1. TlCl2Br (Cm), at 4.5 GPa: rev-vdW-DF2 (remark: without LO-TO splitting) highest optical phonon frequency at Γ 254 cm-1
2. NiAu2CuSn2 (Immm): r2SCAN lowest q = 0 optical phonon frequency ν_opt (minus sign if imaginary) 51.00 cm-1